First-principles data

Cr$_{2}$HfZrN$_{4}$ [R3m, no. 160], carbon dopant on a nitrogen site (site 4 of 8), 12.5% C doping
functional: PBEsol+DMFT
largest lasting moment of a d shell in the paramagnet: 2.095 μB
largest instantaneous moment of a d shell: 2.561 μB